Q: What does transition-state theory on r²SCAN+rVV10 give for the reaction W(CO)5* → W(CO)4* + CO* (further dissociation; following W(CO)6 → W(CO)5* + CO*; the grafted W is bonded to four Ru of the surface) on Ru(0001) clean surface (in-plane supercell area 1.01 nm²) (remark: not checked against measurements; the saddle may be that of another motion)?
A: The log10 of the rate constant in s⁻¹ from an intermediate at 100 °C is 8.3, the log10 of the rate constant in s⁻¹ from an intermediate at 200 °C is 9.3, the log10 of the rate constant in s⁻¹ from an intermediate at 300 °C is 10.0 and the log10 of the rate constant in s⁻¹ from an intermediate at 400 °C is 10.4.

Task: estimate the scalar-relativistic r²SCAN result for a single gas-phase pair of neutral F and Al atoms (lowest state found, E(AB) − E(A) − E(B)) (remark: not checked against measurements).
Answer: interaction energy at a separation of 1.4 Å -5.418 eV